Calculated properties

| Formula | System | Method | Remark | Result |
|---|---|---|---|---|
| diffusion of Cl along the Σ11 (113)[1-10] symmetric tilt GB in fcc Ag | - | RPBE | the same calculation in r2SCAN missed its lab check | energy of substitutional Cl above the most favourable Cl configuration there 0.00 eV; energy of substitutional Cl paired with an Ag-site vacancy, relative to the lowest-energy Cl state there 0.16 eV; ΔE of the Cl interstitial or interstitialcy vs. the most stable Cl configuration there 1.12 eV |
| Cl diffusion along the coincidence interface of Cu(111) with Al-terminated wurtzite AlN(0001) | surface cell ratio 13:9, misorientation 13.9°, ε1 = -2.2% and ε2 = -2.2% in AlN | r²SCAN | this method missed its lab check; an idealized interface | energy of substitutional Cl above the most favourable Cl configuration there 0.00 eV; energy of substitutional Cl paired with an Cu-site vacancy, relative to the lowest-energy Cl state there 0.48 eV; ΔE of the Cl interstitial or interstitialcy vs. the most stable Cl configuration there 1.68 eV |
| Cl diffusion along the Σ17 (530)[001] symmetric tilt grain boundary in bcc Mo | - | r²SCAN | this method missed its lab check | energy of substitutional Cl above the most favourable Cl configuration there 0.00 eV; energy of substitutional Cl paired with an Mo-site vacancy, relative to the lowest-energy Cl state there 0.59 eV; ΔE of the Cl interstitial or interstitialcy vs. the most stable Cl configuration there 0.22 eV |